First-principles data

[HSE06 hybrid DFT] Pb3ZrTi2O9 [Pmm2, No. 25], +1% (001) biaxial strain: computed band gap Eg = 3.4 eV
[LAK] WMoSe6 [P4/mmm, No. 123], at 4 gigapascals: computed band gap Eg = 0.0 eV